Computed values

Formula, Symmetry, Functional, Result
tetragonal SrPtAl2Si, "I4mm, tetragonal", r2SCAN, elastic stiffness constant C11 150 GPa; elastic stiffness constant C12 51.8 GPa; elastic stiffness constant C13 70.1 GPa; elastic stiffness constant C33 157 GPa; elastic stiffness constant C44 58.2 GPa; elastic stiffness constant C66 59.9 GPa
orthorhombic TmNiAl2, "Cmcm, orthorhombic", r2SCAN, elastic stiffness constant C11 190 GPa; elastic stiffness constant C12 68.7 GPa; elastic stiffness constant C13 91.1 GPa; elastic stiffness constant C22 153 GPa; elastic stiffness constant C23 54.4 GPa; elastic stiffness constant C33 175 GPa
orthorhombic La4Pd3Ge, "Pmm2, orthorhombic", r2SCAN, elastic stiffness constant C44 24.5 GPa; elastic stiffness constant C55 13.7 GPa; elastic stiffness constant C66 27.9 GPa
MgHfNiZn, F-43m, r2SCAN, elastic stiffness constant C11 161 GPa; elastic stiffness constant C12 93.4 GPa; elastic stiffness constant C44 74.6 GPa
triclinic K2Ni(H2P2O7)2·2H2O, "P-1, triclinic", r²SCAN+U, elastic stiffness constant C45 0.0 GPa; elastic stiffness constant C46 0.4 GPa; elastic stiffness constant C56 1.9 GPa
Ag2Cr2O7, C2/m, r2SCAN, elastic stiffness constant C44 29.1 GPa; elastic stiffness constant C55 20.0 GPa; elastic stiffness constant C66 10.7 GPa; elastic stiffness constant C15 1.7 GPa; elastic stiffness constant C25 14.8 GPa; elastic stiffness constant C35 8.7 GPa
triclinic BaNbF6, "P-1, triclinic", r2SCAN, elastic stiffness constant C24 -3.5 GPa; elastic stiffness constant C25 6.5 GPa; elastic stiffness constant C26 2.1 GPa; elastic stiffness constant C34 -5.3 GPa; elastic stiffness constant C35 5.0 GPa; elastic stiffness constant C36 -6.0 GPa
orthorhombic Hf2PdPt, "Amm2, orthorhombic", r2SCAN, elastic stiffness constant C11 271 GPa; elastic stiffness constant C12 158 GPa; elastic stiffness constant C13 145 GPa; elastic stiffness constant C22 208 GPa; elastic stiffness constant C23 116 GPa; elastic stiffness constant C33 289 GPa
triclinic ordered In0.25Ga0.625Al0.125, "P-1, triclinic", r2SCAN, elastic stiffness constant C45 -5.8 GPa; elastic stiffness constant C46 2.8 GPa; elastic stiffness constant C56 7.3 GPa
filled skutterudite SmFe4P12, -, r2SCAN, elastic stiffness constant C11 347 GPa; elastic stiffness constant C12 75.2 GPa; elastic stiffness constant C44 124 GPa
tetragonal Ca5Pt2Sb, "I4/mcm, tetragonal", r2SCAN, elastic stiffness constant C11 77.2 GPa; elastic stiffness constant C12 34.1 GPa; elastic stiffness constant C13 32.3 GPa; elastic stiffness constant C33 47.9 GPa; elastic stiffness constant C44 25.4 GPa; elastic stiffness constant C66 25.6 GPa
orthorhombic Ho2AlSi2, "Immm, orthorhombic", r2SCAN, elastic stiffness constant C44 69.1 GPa; elastic stiffness constant C55 90.5 GPa; elastic stiffness constant C66 65.8 GPa
AgAu5Sb6, C2/m, r2SCAN, elastic stiffness constant C44 44.9 GPa; elastic stiffness constant C55 41.6 GPa; elastic stiffness constant C66 27.0 GPa; elastic stiffness constant C15 -21.9 GPa; elastic stiffness constant C25 27.7 GPa; elastic stiffness constant C35 2.9 GPa
Mo3MnB4, Pmm2, r2SCAN, elastic stiffness constant C44 210 GPa; elastic stiffness constant C55 200 GPa; elastic stiffness constant C66 242 GPa
orthorhombic La3NiAu3, "Imm2, orthorhombic", r2SCAN, elastic stiffness constant C11 92.9 GPa; elastic stiffness constant C12 59.9 GPa; elastic stiffness constant C13 50.2 GPa; elastic stiffness constant C22 106 GPa; elastic stiffness constant C23 69.8 GPa; elastic stiffness constant C33 96.3 GPa
triclinic C5H9CdClN2S3, "P-1, triclinic", r²SCAN+rVV10, elastic stiffness constant C45 -0.2 GPa; elastic stiffness constant C46 -0.1 GPa; elastic stiffness constant C56 -0.1 GPa
tetragonal Hf2FeAu, "P4/mmm, tetragonal", r2SCAN, elastic stiffness constant C11 212 GPa; elastic stiffness constant C12 101 GPa; elastic stiffness constant C13 127 GPa; elastic stiffness constant C33 207 GPa; elastic stiffness constant C44 50.9 GPa; elastic stiffness constant C66 39.3 GPa
MnTiTe4, P-3m1, r²SCAN+rVV10, elastic stiffness constant C11 76.3 GPa; elastic stiffness constant C12 18.9 GPa; elastic stiffness constant C13 20.4 GPa; elastic stiffness constant C33 30.2 GPa; elastic stiffness constant C44 10.3 GPa; elastic stiffness constant C14 -5.5 GPa
cubic Zr2MoIr, "Fm-3m, cubic", r2SCAN, elastic stiffness constant C11 337 GPa; elastic stiffness constant C12 112 GPa; elastic stiffness constant C44 64.0 GPa
tetragonal SrNiRhP2, "I-4m2, tetragonal", r2SCAN, elastic stiffness constant C11 164 GPa; elastic stiffness constant C12 43.2 GPa; elastic stiffness constant C13 61.0 GPa; elastic stiffness constant C33 98.1 GPa; elastic stiffness constant C44 30.1 GPa; elastic stiffness constant C66 18.2 GPa
BaSn2F11, Cmmm, r2SCAN, elastic stiffness constant C11 109 GPa; elastic stiffness constant C12 34.4 GPa; elastic stiffness constant C13 19.5 GPa; elastic stiffness constant C22 58.7 GPa; elastic stiffness constant C23 32.5 GPa; elastic stiffness constant C33 52.1 GPa
tetragonal Ti3Mn, "P4/mmm, tetragonal", r2SCAN, elastic stiffness constant C11 273 GPa; elastic stiffness constant C12 71.3 GPa; elastic stiffness constant C13 88.5 GPa; elastic stiffness constant C33 167 GPa; elastic stiffness constant C44 36.6 GPa; elastic stiffness constant C66 32.6 GPa
tetragonal Rb2NaMnF6, "I4/mmm, tetragonal", r²SCAN+U, elastic stiffness constant C11 82.1 GPa; elastic stiffness constant C12 30.8 GPa; elastic stiffness constant C13 26.6 GPa; elastic stiffness constant C33 87.8 GPa; elastic stiffness constant C44 26.3 GPa; elastic stiffness constant C66 24.5 GPa
monoclinic Ag3P11, "Cm, monoclinic", r2SCAN, elastic stiffness constant C11 158 GPa; elastic stiffness constant C12 22.2 GPa; elastic stiffness constant C13 34.2 GPa; elastic stiffness constant C22 106 GPa; elastic stiffness constant C23 39.1 GPa; elastic stiffness constant C33 85.4 GPa